Fe3RuPt4 (I4/mmm) by DFT (PBEsol) (remark: not the ground state) -> calculated energy gap 0.00 eV